* CH3CHOH adsorbed on Rh(111) precovered with 1.3 hfac per nm², 1.57 nm² cell, hfac: hexafluoroacetylacetonate: r2SCAN+rVV10//rev-vdW-DF2 (remark: the same calculation in rev-vdW-DF2 missed its lab check on clean surfaces; the slab's lower magnetic state isn't used; the clean surface's cell may differ in width) shift in adsorption energy vs. the clean surface (positive if weaker) -0.30 eV
* NH2 on Ir(211) in the presence of preadsorbed Cp (1.6 × 10¹⁴ cm⁻²), slab cell with a surface area of 1.82 nm²: rev-vdW-DF2 (remark: this method missed its lab check on clean surfaces; the clean surface's cell may differ in width) shift in adsorption energy vs. the clean surface (positive if weaker) 0.19 eV
* Ru(CH3)Cp(CO)2 adsorbed on Ru(0001) precovered with 10.1 H per nm², 1.59 nm² cell: r2SCAN+rVV10//rev-vdW-DF2 (remark: the same calculation in rev-vdW-DF2 missed its lab check on clean surfaces; it may split as it lands; the search may have missed a lower arrangement of the layer) shift in adsorption energy vs. the clean surface (positive if weaker) 0.36 eV
* SiH4 adsorbed on the Si-terminated Mo3Si(110) surface pre-covered by 7.4 Br nm⁻², slab cell with a surface area of 1.35 nm²: r2SCAN+rVV10//rev-vdW-DF2 (remark: the same calculation in rev-vdW-DF2 missed its lab check on clean surfaces; it binds differently on the clean surface) shift in adsorption energy vs. the clean surface (positive if weaker) 1.33 eV
* MoCl4 on Al/Mo(321) at an Al precoverage of 5.4 atoms/nm², slab cell with a surface area of 1.11 nm²: rev-vdW-DF2 (remark: this method missed its lab check on clean surfaces; it may split as it lands; an adsorbed state may be short-lived) shift in adsorption energy vs. the clean surface (positive if weaker) 1.34 eV
* Si3H8 adsorbed on the Si-terminated TaSi2(10-12) surface pre-covered by 7.9 Cl nm⁻², slab cell with a surface area of 1.53 nm²: r2SCAN+rVV10//rev-vdW-DF2 (remark: the same calculation in rev-vdW-DF2 missed its lab check on clean surfaces; the surface itself rearranges; the layer rearranges into a lower form than its reference; an adsorbed state may be short-lived; it may split as it lands; may include a further rebuilding of the surface; the clean surface was searched harder than the layer; it binds differently on the clean surface) shift in adsorption energy vs. the clean surface (positive if weaker) 0.83 eV
* ScI3 on Al/Sc-terminated Al3Sc(111) with 5.2 preadsorbed C2H5 per nm², slab cell with a surface area of 1.16 nm²: r2SCAN+rVV10//rev-vdW-DF2 (remark: the same calculation in rev-vdW-DF2 missed its lab check on clean surfaces; it binds differently on the clean surface) shift in adsorption energy vs. the clean surface (positive if weaker) 2.24 eV